Crystal	Case	Theory	Remark	Average ECN of Be	Mean Be–ligand bond length [Å]	Mean net atomic charge of Be from Bader analysis [e]	Distance from the O vacancy to the nearest Be atom [Å]	Average change in the vectors between bonded atoms far from any dopant [Å]
freestanding (-111)-oriented monoclinic HfO2 (P21/c) thin film with a thickness of 6 cation layers	bare slab, 1 Be_Hf + 1 V_O per 44 Å² cell, Be in the 2nd cation layer	r²SCAN+rVV10	not checked against measurements	3.0	1.531	1.73	2.85	0.01